{"formula": "amorphous InGaZnO4 quenched at 3 K/ps", "case": "O atom (of a hydroxyl; neighbours In at 2.08 Å (which has 6 O), In at 2.16 Å (5 O); H at 0.981 Å; 0.98 Å from the defect) at interstitial H (charge -1; as a hydroxyl; nearest metals Ga at 2.4 Å, Ga at 2.4 Å, In at 2.6 Å, In at 2.7 Å and In at 2.9 Å)", "xc": "r2SCAN ΔSCF", "remark": "a learned potential made the glass; metals trap two of the electrons, and in HSE06 such forms are almost never as stable as charge +1; without the cell's charged background, about 0.2 eV higher per unit of positive charge", "O 1s BE shift vs. mean O BE of the defect-free film [eV]": 0.85}
{"formula": "alpha-quartz SiO2", "sg": "P3221", "case": "interstitial O, charge 0, atom: O with 1 O at 1.48 Å and 1 Si at 1.66 Å, part of the defect", "xc": "r2SCAN ΔSCF", "remark": "such values missed their lab check", "O 1s core-level binding energy shift from the defect-free crystal [eV]": 0.85, "initial-state term of ΔE_B(O 1s) (defective minus perfect crystal) [eV]": 1.37, "core-hole screening component of the oxygen 1s XPS chemical shift vs. the defect-free crystal [eV]": -0.52}